Calculated properties

compound & symmetry & theory & result \\
\hline
T′-Sm2CuO4 & I4/mmm & r2SCAN meta-GGA & shear modulus 70.4 GPa; Young's modulus 184 GPa; Poisson ratio 0.30; density 7.77 g/cm³; hydrostatic bulk modulus 154 GPa; universal anisotropy index 1.5 \\
Cl$_5$Dy$_3$S$_2$ & No. 62 & r2SCAN meta-GGA & mean Bader basin volume (Dy) 15.4 Å³; mean Bader basin volume (S) 26.2 Å³; mean Bader basin volume (Cl) 26.9 Å³ \\